PBEsol on r2SCAN geometries run on Bi substituting for Ru in amorphous Ru50Zr50, mean across local environments, one per site (remark: the same calculation in r2SCAN missed its lab check; a learned potential made the glass; only 2 sites gave a value; sites were chosen for an easy hop of the host's atom) finished: ΔQ relative to Ru self-diffusion (ΔE_m − E_b, vacancy mechanism, E_b > 0 for attraction) = -0.65 eV
RPBE on r2SCAN geometries run on Mg substituting for Ru in amorphous Ru80P20, mean across local environments, one per site (remark: the same calculation in r2SCAN missed its lab check; a learned potential made the glass; other atoms move most in some hops; some hops end in hardly any well; only 2 sites gave a value; sites were chosen for an easy hop of the host's atom) finished: ΔQ relative to Ru self-diffusion (ΔE_m − E_b, vacancy mechanism, E_b > 0 for attraction) = -0.96 eV